According to r²SCAN on HSE06 geometries, the S-S pair (SO–SO) in monoclinic HfO$_{2}$ (charge +1, spin 1/2, on the O site with 3 Hf at a mean 2.08 Å and the O site with 3 Hf at a mean 2.08 Å, about C1 symmetry, nucleus: Hf with 6 O at 2.04 to 2.25 Å and 1 S at 2.55 Å, 5.09 Å from the atom with the most spin) (remark: this charge is never the stable one; the isotropic part lacks core polarization) has a Hf-177 isotropic HFCC of 90.2 MHz and a ¹⁷⁷Hf anisotropic hyperfine parameter b (A∥ = a + 2b) of 9.56 MHz.